compound, case, functional, remark, result
"Si(110), with one H on each top Si atom", "etch step (*Si)(*SiH)2SiH + F2(g) → (*Si)(*SiH)SiHF + *SiHF (F2 breaking the Si-Si chain bond), 1.25 nm² cell", HSE06-D3(BJ)//r²SCAN+rVV10, "its k-points omit Γ, so the gap may be too wide", "calculated gap of the thin slab with its surface states (before the step) 2.51 eV; highest occupied level of the slab (before the step, relative to vacuum) -5.54 eV; lowest unoccupied level of the slab (before the step, relative to vacuum) -3.03 eV"
α-cristobalite SiO2(101) with 4.9 single silanols per nm², "etch step (*NH)2(*O)SiF + HF(g) + NH3(g) → (*NH)2SiF2 + *OH + NH3(g) (HF breaking the Si-O back bond, with NH3 as the proton's relay; NH in place of two of the site's O neighbours), 1.63 nm² cell", HSE06-D3(BJ)//r²SCAN+rVV10, the saddle covers only a later part of the step, calculated gap of the thin slab with its surface states (at the transition state) 6.09 eV